DFT results

amorphous SiO2 with 4.1 OH per nm², reaction [C5H13O2Si]* + Ru(chd)(CO)3 → [C5H13O2Si]Ru(chd)(CO)2* + CO (Ru(chd)(CO)3 = tricarbonyl(1,3-cyclohexadiene)ruthenium) at a full inhibitor layer of trimethoxy(propyl)silane (bound by Si(nPr)(OMe)3 + H* → SiC5H13O2* + CH4O; 2.8 per nm²), less one molecule per cell,, 1.45 nm² cell, gas at 10 Pa by transition-state theory on r2SCAN+rVV10 (remark: not checked against measurements; an unconfirmed saddle; one patch of a glass that a learned potential made; the separated products may be too high; the slab has a lower form; with estimated vibrations) => log10 of the net rate per site in s⁻¹, ignoring competing reactions (150 °C) -16.1, log10 of the net rate per site in s⁻¹, ignoring competing reactions (250 °C) -13.4, log10 of the net rate per site in s⁻¹, ignoring competing reactions (350 °C) -11.5
NH₂/NH-terminated amorphous Si₃N₄ (4.3 NH₂/nm², 4.3 NH/nm²), reaction [C2H3O2]* + Hf(MeCp)2Me2 → Me* + [C2H3O2]Hf(MeCp)2Me (Hf(MeCp)2Me2 = dimethylbis(methylcyclopentadienyl)hafnium) at a full inhibitor layer of acetic acid (bound by AcOH + NH2* → C2H3O2* + NH3; 4.3 per nm²), in-plane cell area 1.16 nm², pressure of the gas 10 Pa by transition-state theory on ωB97M-V//r2SCAN+rVV10 (remark: not checked against measurements; an unconfirmed saddle; its edge-sharing tetrahedra may be unusually reactive; one patch of a glass that a learned potential made; the slab has a lower form; with estimated vibrations) => log10 of the net rate per site in s⁻¹, ignoring competing reactions (150 °C) -20.2, log10 of the net rate per site in s⁻¹, ignoring competing reactions (250 °C) -17.0, log10 of the net rate per site in s⁻¹, ignoring competing reactions (350 °C) -14.8
W (110), bare, reaction HfCp(NMe2)3 → C11H22HfN3* + H* (by C-H scission; HfCp(NMe2)3 = (cyclopentadienyl)tris(dimethylamido)hafnium) at a full inhibitor layer of trimethoxy(propyl)silane (bound by Si(nPr)(OMe)3 → SiC5H13O2* + CH2O* + ½ H2; 2.0 per nm²), in-plane cell area 1.48 nm², pressure of the gas 10 Pa by transition-state theory on rev-vdW-DF2//r2SCAN+rVV10 (remark: not checked against measurements; a product has no bond to the surface, and might desorb; assumes that the H is carried off; the inhibitors move aside, over an unknown barrier; with estimated vibrations) => log10 of the net rate per site in s⁻¹, ignoring competing reactions (150 °C) -17.4, log10 of the net rate per site in s⁻¹, ignoring competing reactions (250 °C) -15.4, log10 of the net rate per site in s⁻¹, ignoring competing reactions (350 °C) -14.1
Ru (0001), bare, reaction [C5H9O2]* + HfCl4 → Cl* + [C5H9O2]HfCl3* at a full inhibitor layer of pivalic acid (bound by tBuCOOH → C5H9O2* + ½ H2; 3.8 per nm²), less one molecule per cell,, in-plane cell area 1.57 nm², pressure of the gas 10 Pa by transition-state theory on rev-vdW-DF2//r2SCAN+rVV10 (remark: not checked against measurements; an upper limit; other bonds change too; with estimated vibrations) => log10 of the net rate per site in s⁻¹, ignoring competing reactions (150 °C) 4.2, log10 of the net rate per site in s⁻¹, ignoring competing reactions (250 °C) 4.1, log10 of the net rate per site in s⁻¹, ignoring competing reactions (350 °C) 4.0
amorphous Al2O3 with 7.2 OH per nm², reaction [CH3S]* + Mo(CO)6 → [CH3S]Mo(CO)5* + CO at a full inhibitor layer of methanethiol (bound by MeSH + OH* → CH3S* + H2O; 4.5 per nm²), 1.11 nm² cell, gas at 10 Pa by transition-state theory on optB88-vdW//r2SCAN+rVV10 (remark: not checked against measurements; one patch of a glass that a learned potential made; the slab has a lower form; with estimated vibrations) => log10 of the net rate per site in s⁻¹, ignoring competing reactions (150 °C) -5.5, log10 of the net rate per site in s⁻¹, ignoring competing reactions (250 °C) -4.4, log10 of the net rate per site in s⁻¹, ignoring competing reactions (350 °C) -3.6
amorphous HfO₂ with 6.7 OH per 100 Å² of surface, reaction SiMe3(OMe) → SiMe3* + OMe* (with further changes of bonds; SiMe3(OMe) = methoxytrimethylsilane), in-plane cell area 1.19 nm², pressure of the gas 10 Pa by transition-state theory on optB88-vdW//r2SCAN+rVV10 (remark: r2SCAN+rVV10 missed its lab check on sticking probabilities; a lower path may exist; one patch of a glass that a learned potential made; other bonds change too; the product can fall back, so it assumes a further step that takes 1 s; with estimated vibrations) => log10 of the net rate per site in s⁻¹, ignoring competing reactions (150 °C) -5.6, log10 of the net rate per site in s⁻¹, ignoring competing reactions (250 °C) -5.0, log10 of the net rate per site in s⁻¹, ignoring competing reactions (350 °C) -5.2, log10 of the net rate per site in s⁻¹, ignoring competing reactions (450 °C) -6.6